DFT results

amorphous Ge16Te52Se32 | r2SCAN with HSE06's shift (remark: a learned potential made the glass) | refractive index at 1550 nm: 3.836
amorphous Hf0.5Zr0.31Si0.19O2 | r2SCAN with HSE06's shift (remark: a learned potential made the glass) | theoretical optical gap E_opt from Tauc extrapolation: 5.41 eV | refractive index at 633 nm: 2.033